DFT results

diamond cubic Si in Fd-3m, Cd on Si's site, in its lowest form at each charge by HSE06 → Fermi level above EV at which the stable charge state changes between -1 and -2, for a hydrostatic volume change of -1.5% 0.814 eV, Fermi level above EV at which the stable charge state changes between -1 and -2, for a hydrostatic volume change of +1.5% 0.819 eV, charge transition level ε(-1/-2) relative to the VBM at -2% biaxial strain in the (001) plane, most favorable defect orientation 0.789 eV, charge transition level ε(-1/-2) relative to the VBM at +2% biaxial strain in the (001) plane, most favorable defect orientation 0.728 eV, (-1/-2) charge transition level above the VBM at -1% strain under uniaxial stress along [110], most favorable defect orientation 0.791 eV, (-1/-2) charge transition level above the VBM at +1% strain under uniaxial stress along [110], most favorable defect orientation 0.804 eV
4H-SiC, pair made of F in an interstitial position and an O atom occupying a C lattice site, ground-state structure at each charge state q by HSE06 (remark: not checked against measurements) → Fermi level above EV at which the stable charge state changes between +1 and 0, for a hydrostatic volume change of -1.5% 2.841 eV, Fermi level above EV at which the stable charge state changes between +1 and 0, for a hydrostatic volume change of +1.5% 2.790 eV, Fermi level above EV at which the stable charge state changes between +1 and 0, with -2% biaxial strain in the (001) plane 2.749 eV, Fermi level above EV at which the stable charge state changes between +1 and 0, with +2% biaxial strain in the (001) plane 2.718 eV, (+1/0) charge transition level above the VBM at -1% strain under uniaxial stress along [100], most favorable defect orientation 2.769 eV, (+1/0) charge transition level above the VBM at +1% strain under uniaxial stress along [100], most favorable defect orientation 2.793 eV
2H-AlN, pair made of H in an interstitial position and a Ti atom occupying an Al lattice site, ground-state structure at each charge state q by HSE06 (remark: the pair may not be bound; not checked against measurements) → Fermi level above EV at which the stable charge state changes between +2 and 0, for a hydrostatic volume change of -1.5% 2.262 eV, Fermi level above EV at which the stable charge state changes between +2 and 0, for a hydrostatic volume change of +1.5% 2.268 eV, Fermi level above EV at which the stable charge state changes between +2 and 0, with -2% biaxial strain in the (001) plane 2.407 eV, Fermi level above EV at which the stable charge state changes between +2 and 0, with +2% biaxial strain in the (001) plane 2.121 eV, (+2/0) charge transition level above the VBM at -1% strain under uniaxial stress along [100], most favorable defect orientation 2.301 eV, (+2/0) charge transition level above the VBM at +1% strain under uniaxial stress along [100], most favorable defect orientation 2.249 eV
ferroelectric orthorhombic HfO2, pair made of a N atom occupying an O lattice site and a F atom occupying an O lattice site, ground-state structure at each charge state q by HSE06 (remark: the supercell may bias an open shell's anisotropy; its two charges lie on unlike sites or axes; not checked against measurements) → Fermi level above EV at which the stable charge state changes between +1 and 0, for a hydrostatic volume change of -1.5% 1.745 eV, Fermi level above EV at which the stable charge state changes between +1 and 0, for a hydrostatic volume change of +1.5% 1.758 eV, Fermi level above EV at which the stable charge state changes between +1 and 0, with -2% biaxial strain in the (001) plane 1.713 eV, Fermi level above EV at which the stable charge state changes between +1 and 0, with +2% biaxial strain in the (001) plane 1.797 eV, CTL (+1/0) referenced to the valence band edge at -1% strain, uniaxial loading along [100] 1.721 eV, CTL (+1/0) referenced to the valence band edge at +1% strain, uniaxial loading along [100] 1.779 eV
α-GaN, pair made of an O atom occupying a N lattice site and a Li atom occupying a Ga lattice site, ground-state structure at each charge state q by HSE06 (remark: not checked against measurements) → Fermi level above EV at which the stable charge state changes between 0 and -1, for a hydrostatic volume change of -1.5% 0.710 eV, Fermi level above EV at which the stable charge state changes between 0 and -1, for a hydrostatic volume change of +1.5% 0.761 eV, Fermi level above EV at which the stable charge state changes between 0 and -1, with -2% biaxial strain in the (001) plane 0.560 eV, Fermi level above EV at which the stable charge state changes between 0 and -1, with +2% biaxial strain in the (001) plane 0.739 eV, (0/-1) charge transition level above the VBM at -1% strain under uniaxial stress along [100], most favorable defect orientation 0.667 eV, (0/-1) charge transition level above the VBM at +1% strain under uniaxial stress along [100], most favorable defect orientation 0.723 eV
baddeleyite (ZrO2), Te atom occupying an O lattice site, ground-state structure at each charge state q by HSE06 (remark: not checked against measurements) → Fermi level above EV at which the stable charge state changes between +2 and 0, for a hydrostatic volume change of -1.5% 2.949 eV, Fermi level above EV at which the stable charge state changes between +2 and 0, for a hydrostatic volume change of +1.5% 3.056 eV, Fermi level above EV at which the stable charge state changes between +2 and 0, with -2% biaxial strain in the (001) plane 3.244 eV, Fermi level above EV at which the stable charge state changes between +2 and 0, with +2% biaxial strain in the (001) plane 2.854 eV, CTL (+2/0) referenced to the valence band edge at -1% strain, uniaxial loading along [100] 2.973 eV, CTL (+2/0) referenced to the valence band edge at +1% strain, uniaxial loading along [100] 3.033 eV